Calculated properties

Ba3Bi2 in P-3m1 / PBEsol+D3(BJ) / volume 42.4 Å³ per atom
MoTiSiGe3 in C2, -2.25% biaxial strain in the (010) plane / DFT-PBEsol (remark: without LO-TO splitting) / highest zone-center phonon frequency 396 cm⁻¹
MnGaGe in P4/nmm, -2.4% uniaxial strain along [100] / DFT-HSE06 / net magnetic moment 1.25 μB per atom [experiment: unstrained MnGaGe (Cu2Sb type, P4/nmm): saturation moment per atom 0.553 μB]
CaAgInSe3 in Cm / DFT (LDA) (remark: doubtful: the gap is so narrow that the bands may be inverted) / hole mass (harmonic mean over directions) 0.746 m_e